First-principles data

β-Si₃N₄(0001) (NH₂: 6.0 nm⁻², NH: 6.0 nm⁻²), etch step (*N)2(*NH)Si(OCH3) + HF(g) → (*N)2SiF(OCH3)···*NH2 (HF adding across the Si-N back bond (to *NH)), periodic slab with a lateral area of 1.50 nm² by RPBE//r2SCAN+rVV10 (remark: r2SCAN+rVV10 missed its lab check on barriers) => Ea (from the adsorbed state) 1.57 eV, E(TS) − E(separated reactants) 1.13 eV, back-reaction barrier 0.30 eV
am-SiO₂ with a surface OH concentration of 4.1 per nm², C atom (in C8H20HfO4; bonded to 2 H, O and C; C-O 1.45 Å, C-C 1.51 Å) of reacted Hf(OEt)4 (split into C6H15HfO3 (on O) and C2H5O (on Si)), at a coverage of 0.34/nm² by HSE06 ΔSCF on r2SCAN+rVV10 geometries (remark: its lab check passed, but had no case like this; one small patch, and a learned potential made the glass; the surface is metastable, as it has a lower form; other products may be lower) => BE(C 1s) relative to E_vac of the surface prior to adsorption (single-line experimental calibration) 292.28 eV
amorphous TiO₂ film surface with an areal OH density of 4.1/nm², reaction O-[C5H13O2Si]* + MoO2Cl2 → O-MoOCl2(O[C5H13O2Si])* at a full inhibitor layer of trimethoxy(propyl)silane (bound by Si(nPr)(OMe)3 + H* → SiC5H13O2* + CH4O; 2.0 per nm²), less one molecule per cell,, lateral cell area: 1.46 nm² by optB88-vdW//r2SCAN+rVV10 (remark: not checked against measurements; from a constrained structure, not a true saddle; one patch of a glass that a learned potential made) => apparent barrier (transition state vs. separated reactants) -0.17 eV, activation barrier relative to the adsorbed state 1.04 eV
bare α-Al2O3(0001), surface Al atom (bonded to 3 O, and to O of the adsorbate; 0.3 Å above the adsorbate-free surface's top heavy atom; one of 3 alike) beside intact adsorbed Ti(OiPr)4, coverage 0.73 per nm² by r2SCAN ΔSCF on r2SCAN+rVV10 geometries (remark: its lab check passed, but had no case like this; its calibration, in a metal, may not carry over) => BE(Al 2p3/2) relative to E_vac of the surface prior to adsorption (single-line experimental calibration) 78.40 eV
step in which surface-bound Al(N(CH₃)₂)3 and CoCl₂ react to leave Al(N(CH₃)₂)3Cl and CoCl bound to the (110) face of CoAl terminated by aluminum and cobalt by optB88-vdW//rev-vdW-DF2 (remark: the same calculation in rev-vdW-DF2 missed its lab check; the barrier may be far too high, as the path may not begin at the reactant's lowest pose) => activation barrier with respect to the separately adsorbed reactants 1.38 eV
gaseous Ni(PMe3), name: (trimethylphosphine)nickel by ωB97X-D3(BJ) (remark: a ground state's spin is unsure) => Hirshfeld atomic charge of Ni -0.17 e, Hirshfeld charge on the trimethylphosphine ligand 0.17 e
reactant complex of the gas-phase reaction RuCp2 + SiH(OSiH3)3 → RuHCp + Si(OSiH3)3(cyclo[CHCHCHCHCH]), singlet; second reactant: a molecular model of a hydride; surface modeled: silica by ωB97X-D3(BJ) => r_Ru–C (bond cleaved in the reaction) 2.09 angstrom, Ru–C Mayer BO (bond cleaved in the reaction) 1.76, r_Si–H (bond cleaved in the reaction) 1.88 angstrom, Si–H Mayer BO (bond cleaved in the reaction) 0.36, r(Ru–H) for the bond made in the reaction 1.62 angstrom, Ru-H MBO (bond formed on reaction) 0.56
slab model of the orthorhombic Pca21 ZrO₂ (101) surface (free-standing, 12 cation layers), bare slab, polar direction along c, face labels follow the polarization of the bulk-truncated structure by r2SCAN+rVV10 (remark: not checked against measurements; the film left that phase as it relaxed, and what it became depends on the search) => out-of-plane distance between metal-ion layers 1 and 2, numbered from the positively poled face 1.501 angstrom, out-of-plane distance between metal-ion layers 2 and 3, numbered from the positively poled face 2.047 angstrom, out-of-plane distance between metal-ion layers 3 and 4, numbered from the positively poled face 1.762 angstrom, out-of-plane distance between metal-ion layers 4 and 5, numbered from the positively poled face 1.834 angstrom, out-of-plane distance between metal-ion layers 5 and 6, numbered from the positively poled face 1.808 angstrom, out-of-plane distance between metal-ion layers 6 and 7, numbered from the positively poled face 1.814 angstrom
ionizing electron–Co(CO)(NO)(PF₃) collision producing Co(CO)(NO) + PF₃⁺ + 2e in the gas phase by ωB97M-V//ωB97X-D3(BJ) (remark: not checked against measurements; spin-contaminated) => thermodynamic threshold (T = 0 K) 12.54 eV
B_Si in CoSi₂(111) (Si termination, depth 1.5 Å) by r2SCAN+rVV10 on rescaled rev-vdW-DF2 geometries (remark: the same calculation in rev-vdW-DF2 missed its lab check on pure metals; the thin clean slab is slightly more stable with its upper planes slid; reference state: a whole plane shifted sideways, so it may depend on the slab's size) => impurity segregation energy, E(this site) − E(same site type 6.1 Å deep) -0.14 eV
amorphous multicomponent oxide with In, Ga and Zn cations in a mole ratio of 10:1:1, O atom (bonded to 4 In at 2.07 to 2.19 Å), quenched, defect-free, sample ID 1 by DFT-r2SCAN (remark: such values missed their lab check; a learned potential made the glass) => ¹⁷O quadrupole coupling C_Q (eQV_zz/h) -1.93 MHz, asymmetry ηQ of the quadrupole coupling tensor 0.49
Co5 cluster adsorbed on clean NiAl(110), best structure from the search, no reaction with the substrate by r2SCAN+rVV10 (remark: this method missed its lab check; the reference is hcp Co, though this method puts fcc lower) => energy per atom relative to the bulk metal 1.00 eV